DFT results

With GGA-PBEsol, we obtain for a neutral Al-site vacancy (V_Al) in tetragonal Rh₂CoNiAl₄ in No. 123 (32 atoms/cell) a mean outward shift of the defect site's first shell of neighbours of 0.009 Å and a largest shift of a host atom of 0.079 Å. With DFT-LDA, we obtain for a neutral Zr vacancy in ZrTiN in Pmn21 (24-atom cell) a mean outward shift of the defect site's first shell of neighbours of 0.050 Å and a largest shift of a host atom of 0.112 Å. Calculations on neutral Mg on the S site (Mg_S) (next to 6 Mg) in monoclinic Mg₅ZnS₆ in No. 12 (24 atoms/cell) with r²SCAN yield a mean outward shift of the defect site's first shell of neighbours of 0.204 Å and a largest shift of a host atom of 0.240 Å. Calculations on a neutral S-site vacancy (v_S) (6-fold site) in hexagonal V₃S₄ in No. 176 (28 atoms/cell) with r²SCAN yield a mean outward shift of the defect site's first shell of neighbours of 0.043 Å and a largest shift of a host atom of 0.080 Å. With GGA-PBE, we obtain for a neutral Ga vacancy in Al3GaP4 in P-43m (32-atom cell) a mean outward shift of the defect site's first shell of neighbours of -0.035 Å and a largest shift of a host atom of 0.035 Å. Calculations on a neutral B-site vacancy (V_B) (next to 6 B) in rhombohedral B₄C in No. 166 (60 atoms/cell) with r²SCAN yield a mean outward shift of the defect site's first shell of neighbours of 0.032 Å and a largest shift of a host atom of 0.174 Å. With GGA-PBEsol, we obtain for neutral Si on the Ge site (Si_Ge) (next to 1 Si and 3 Sn) in trigonal SnSi₂Ge₃ in No. 156 (24 atoms/cell) a mean outward shift of the defect site's first shell of neighbours of -0.032 Å and a largest shift of a host atom of 0.038 Å. Calculations on a neutral Si vacancy (site 1 of 11) in GeSi11 in Cm (36-atom cell) with GGA-PBE yield a mean outward shift of the defect site's first shell of neighbours of -0.113 Å and a largest shift of a host atom of 0.249 Å. Calculations on a neutral N-site vacancy (V_N) (next to 3 Nb and 3 Ti) in trigonal Ti₂NbMoN₄ in No. 156 (32 atoms/cell) with GGA-PBEsol yield a mean outward shift of the defect site's first shell of neighbours of 0.052 Å and a largest shift of a host atom of 0.057 Å. Calculations on a neutral Ca-site vacancy (V_Ca) in tetragonal CaS in No. 139 (32-atom simulation cell, -1.5% equibiaxial strain parallel to (001)) with GGA-PBE yield a mean outward shift of the defect site's first shell of neighbours of 0.068 Å and a largest shift of a host atom of 0.100 Å. With GGA-PBE, we obtain for a neutral N vacancy (next to 1 Al) in InAlN2 in R3m (28-atom cell) a mean outward shift of the defect site's first shell of neighbours of 0.240 Å and a largest shift of a host atom of 0.240 Å. With GGA-PBE, we obtain for a neutral Al-site vacancy (V_Al) in trigonal Ga₂AlPSb₂ in No. 156 (24 atoms/cell) a mean outward shift of the defect site's first shell of neighbours of -0.265 Å and a largest shift of a host atom of 0.287 Å. Calculations on a neutral Ge-site vacancy (V_Ge) (next to 2 Ge and 2 Sn) in orthorhombic Si₄Ge₃Sn in No. 25 (32 atoms/cell) with DFT-LDA yield a mean outward shift of the defect site's first shell of neighbours of -0.469 Å and a largest shift of a host atom of 0.586 Å. Calculations on a neutral Sb-site vacancy (V_Sb) (site 2 of 2) in monoclinic NaSb in No. 14 (32 atoms/cell) with r²SCAN yield a mean outward shift of the defect site's first shell of neighbours of -0.059 Å and a largest shift of a host atom of 0.348 Å. With GGA-PBE, we obtain for a neutral Nb-site vacancy (V_Nb) (3-fold site) in trigonal Ti₂NbAlC₂ in No. 156 (48 atoms/cell) a mean outward shift of the defect site's first shell of neighbours of 0.017 Å and a largest shift of a host atom of 0.056 Å. Calculations on a neutral Ca-site vacancy (V_Ca) in tetragonal CaCo₂As₂ in No. 139 (25 atoms/cell) with GGA-PBE yield a mean outward shift of the defect site's first shell of neighbours of 0.005 Å and a largest shift of a host atom of 0.047 Å.